Simulation summary

[HISS] cesium lanthanum telluride (CsLaTe2) (space group R3m), (11-20) facet, 7.0 Å thin film: ionization energy = 4.55 eV
[r2SCAN] sodium copper zirconium sulfide (Na2Cu2ZrS4) (space group C2/m), (010) facet, 3.7 Å thin film: electron affinity = 2.75 eV
[PBEsol] Na2UTe2O10 (space group C2/m), neutral sodium interstitial, pure-element reservoirs, 30-atom supercell: formation energy = -2.20 eV
[r2SCAN+SOC] magnesium hafnium oxide (Mg2HfO4) (space group Fd-3m), neutral missing magnesium atom, supercell size: 28 atoms: net spin moment of the cell = 1.997 μB, largest spin moment on one atom = 0.364 μB, largest orbital moment on one atom, in size = 0.003 μB
[SG4] InGeTe3 (space group P-31m): electron effective mass = 0.08 electron masses
[r2SCAN] niobium selenide (Nb5Se4) (space group I4/m), arsenic replacing niobium (12-fold site), 1/15 substitution: lattice constant a = 9.874 Å, lattice constant c = 3.654 Å, mean distance from the doped site to its 12 nearest neighbours = 2.797 Å, change in volume per atom = 4.484 %
[WC] barium copper chromium arsenide (BaCuCrAs2) (space group I-4m2), (100) facet, 8.1 Å thin film (remark: doubtful: it includes the strain energy of another functional's geometry): surface energy = 1.02 J/m²
[LDA] Ni2CuAgIn2 intermetallic (space group Amm2): density of states within about 0.4 eV of the Fermi level = 0.438 states/eV per atom
[PBEsol] Mg4Hf3ZrCu3AgIn4 (space group R3m): volume = 18.7 Å³ per atom
[SevenNet-0 (machine-learned potential)] MgAg2Zn (space group Fm-3m), Cd substituting for Mg, 1 in 8: substitution energy = 0.49 eV
[r2SCAN] β-calcium tetraborate, magnesium replacing calcium, 1/4 substitution: substitution energy = 2.39 eV
[PBEsol] calcium sulfide (Ca2S) (space group R-3m), neutral missing sulfur atom, supercell size: 24 atoms: density of states within about 0.4 eV of the Fermi level = 0.593 states/eV per atom
[evGW@r2SCAN] GaAl2P3 (space group Cc): theoretical band gap = 2.51 eV
[r2SCAN] magnesium yttrium silicide (Mg2YSi2) (space group P4/mmm), neutral missing magnesium atom (site 2 of 2), supercell size: 30 atoms: density of states within about 0.4 eV of the Fermi level = 0.301 states/eV per atom
[PBEsol] HgZn2SSe2 (space group I-4m2), neutral selenium on the sulfur site, pure-element reservoirs, 30-atom supercell: formation energy = 0.23 eV
[r2SCAN] SiO2 (silicon dioxide) (space group I-42d), cadmium replacing silicon, 1/16 substitution: theoretical widest gap near the Fermi level = 5.116 eV, theoretical gap between filled and empty levels = 0.000 eV; vs expt.: undoped SiO2 (amorphous): band gap = 9.1 eV
[WC] cesium silver gold iodide (Cs6AgAu3I2) (space group C2) (remark: doubtful: it includes the strain energy of another functional's geometry): energy of mixing from Cs3Au2I and Cs3Ag2I in the C2/c structure = 0.227 meV/atom
[PBEsol] WPd7 intermetallic (space group I4/mmm): bulk modulus = 222 GPa
[MACE-MPA-0 (machine-learned potential)] InSnSb (space group P3m1): volume = 30.1 Å³ per atom
[rMS-RPBEl] Sr3LaTaAl3O12 (space group Amm2): density of states within about 0.4 eV of the Fermi level = 0.416 states/eV per atom
[HSE06] TiCoPtAl (space group R3m), Au substituting for Pt, 1 in 8 (remark: doubtful): net spin moment of the cell = 0.250 μB, largest spin moment on one atom = 1.818 μB
[HSE06] MnPdNi intermetallic (space group P-6m2): magnetic moment = 1.80 μB per atom
[HSE06] Zn7Al intermetallic (space group P-6m2), mercury replacing zinc (site 3 of 3), 1/21 substitution: density of states within about 0.4 eV of the Fermi level = 0.178 states/eV per atom
[r2SCAN+rVV10] Al3AsSb2 (space group I-4m2): theoretical smallest direct gap = 1.304 eV